{"formula": "substrate-free ZrO2 film 6 cation layers thick, cut parallel to the (010) plane of the antipolar Pbca crystal", "case": "indices referred to a 10.1 × 5.3 × 5.1 Å cell, in-plane lattice parameters optimized, as-cut areas used, clean surfaces", "xc": "r²SCAN+rVV10", "remark": "this method missed its lab check", "Δd_1,2/d_bulk (cation layers counted from the surface, average of both surfaces) [%]": -4.7, "Δd_2,3/d_bulk (cation layers counted from the surface, average of both surfaces) [%]": -0.3, "Δd_3,4/d_bulk (cation layers counted from the surface, average of both surfaces) [%]": -0.4}
{"formula": "slab model of the tetragonal HfO2 (110) surface (P42/nmc, free-standing, 6 cation layers)", "case": "3 adsorbed H2O per face per 26 Å² surface unit cell, indices based on a 3.6 × 3.6 × 5.2 Å unit cell", "xc": "r²SCAN+rVV10", "remark": "not checked against measurements", "Δd_1,2/d_bulk (cation layers counted from the surface, average of both surfaces) [%]": 0.0, "Δd_2,3/d_bulk (cation layers counted from the surface, average of both surfaces) [%]": -0.2, "Δd_3,4/d_bulk (cation layers counted from the surface, average of both surfaces) [%]": 0.1}
{"formula": "wurtzite GaN (0001) slab model (space group P63mc, 2 cation layers, no substrate)", "case": "2×2 cell, with 1 × (N³⁻ added on the positive face and N³⁻ taken off on the negative face) per 35 Å² cell, faces named by its polarization as cut", "xc": "r²SCAN+rVV10", "remark": "not checked against measurements; the film left that phase as it relaxed, and what it became depends on the search; the phase may yet survive in DFT", "interlayer relaxation between cation layers 1 and 2 relative to the bulk (numbered from the positive polar surface) [%]": 2.4}
{"formula": "a free-standing (110) film of 8 cation layers cut from polar orthorhombic (Pca21) Hf0.5Zr0.5O2", "case": "polar axis c, Hf and Zr in alternate planes, with 4 H2O taken up on each face per 37 Å² cell", "xc": "r²SCAN+rVV10", "remark": "not checked against measurements", "Δd_1,2/d_bulk (cation layers counted from the surface, average of both surfaces) [%]": 1.6, "Δd_2,3/d_bulk (cation layers counted from the surface, average of both surfaces) [%]": -1.2, "Δd_3,4/d_bulk (cation layers counted from the surface, average of both surfaces) [%]": 1.5, "Δd_4,5/d_bulk (cation layers counted from the surface, average of both surfaces) [%]": -0.8}
{"formula": "freestanding (001)-oriented brookite (Pbca) TiO2 film 7 cation layers thick", "case": "Miller indices referred to a 9.2 × 5.4 × 5.1 Å cell, clean surface", "xc": "r²SCAN+rVV10", "remark": "this method missed its lab check", "Δd_1,2/d_bulk (cation layers counted from the surface, average of both surfaces) [%]": 9.2, "Δd_2,3/d_bulk (cation layers counted from the surface, average of both surfaces) [%]": -0.2, "Δd_3,4/d_bulk (cation layers counted from the surface, average of both surfaces) [%]": -0.2}
{"formula": "wurtzite AlN (0001) slab model (space group P63mc, 6 cation layers, no substrate)", "case": "2×2 slab, positive and negative faces covered with OH⁻ and H⁺, respectively, at 2 per 33 Å² each", "xc": "r²SCAN+rVV10", "remark": "not checked against measurements", "interlayer relaxation between cation layers 1 and 2 relative to the bulk (numbered from the positive polar surface) [%]": 2.7, "interlayer relaxation between cation layers 2 and 3 relative to the bulk (numbered from the positive polar surface) [%]": -2.1, "interlayer relaxation between cation layers 3 and 4 relative to the bulk (numbered from the positive polar surface) [%]": -1.7, "interlayer relaxation between cation layers 4 and 5 relative to the bulk (numbered from the positive polar surface) [%]": -1.6, "interlayer relaxation between cation layers 5 and 6 relative to the bulk (numbered from the positive polar surface) [%]": -2.1}
{"formula": "unsupported (110) slab of rutile SnO2 (space group P42/mnm) containing 4 cation layers", "case": "pristine surfaces, ε_biaxial = +2%", "xc": "r²SCAN+rVV10", "remark": "this method missed its lab check", "Δd_1,2/d_bulk (cation layers counted from the surface, average of both surfaces) [%]": 1.5, "Δd_2,3/d_bulk (cation layers counted from the surface, average of both surfaces) [%]": -0.2}
{"formula": "free-standing θ-Al2O3(100) slab (C2/m) with 2 cation layers", "case": "Miller indices referred to a 11.8 × 2.9 × 5.6 Å cell, clean surface", "xc": "r²SCAN+rVV10", "remark": "this method missed its lab check", "Δd_1,2/d_bulk (cation layers counted from the surface, average of both surfaces) [%]": -0.5}
{"formula": "free-standing (0001) film of 4 cation layers cut from layered hexagonal (P63/mmc) ZnO", "case": "Miller indices referred to a 3.4 × 3.4 × 4.4 Å cell, clean surface", "xc": "r²SCAN+rVV10", "remark": "this method missed its lab check", "Δd_1,2/d_bulk (cation layers counted from the surface, average of both surfaces) [%]": -2.2, "Δd_2,3/d_bulk (cation layers counted from the surface, average of both surfaces) [%]": 1.2}